At the r2SCAN+rVV10 level, the noncentrosymmetric orthorhombic Pca2₁ polymorph of HfO2 ((101) film, +2% biaxial strain, homogeneous switching via the tetragonal phase) (remark: this method missed its lab check; real films switch at far lower fields) shows a forward intrinsic coercive field (maximum-slope estimate from the switching path) of 14.7 MV/cm and an intrinsic coercive field for backward switching, from the steepest slope of the energy path of 14.6 MV/cm. According to RPA@PBEsol//r2SCAN+rVV10, HF adsorbate on Si(111) with a complete Si–H termination layer (non-dissociative adsorption, θ = 0.87 nm⁻²) (remark: not checked against measurements) has an Ead (negative values indicate attraction to the surface) of -0.04 eV. At the r2SCAN+rVV10//rev-vdW-DF2 level, the surface reaction cyclo[C(CH2CH3)(O)CHCHCHCH](ads) → EtCp(ads) + O(ads) on Ru(0001) (remark: the same calculation in rev-vdW-DF2 missed its lab check) shows a reaction barrier measured from the adsorbed reactant of 0.13 eV. At the r2SCAN+rVV10 level, the reaction Al-O + HF → Al-F + H-O of one molecule with one Al-O bond in non-crystalline Al2O3 (encounter complex before reaction at one 1.88 Å bond selected for a low-lying TS, attacked Al centre with 5 O ligands, departing O linked to 3 Al at 94° and 131° to that bond) (remark: a learned potential made the glass; other bonds change too) shows an internuclear distance r between the attacked aluminum and the leaving oxygen of 2.00 Å, an interatomic distance from the attacked Al center to the F of the reacting molecule of 2.79 Å, a F–H distance (F from the molecule, H the transferred atom) of 1.03 Å and an O(leaving)–H(transferred) distance of 1.44 Å.